We ran phonons alone in r²SCAN, at 300 K on Ta4Nb4Ru in I4/mmm, no. 139 and found that its mean free path of conduction electrons at 300 K with the r2SCAN meta-GGA is 3.9 nm.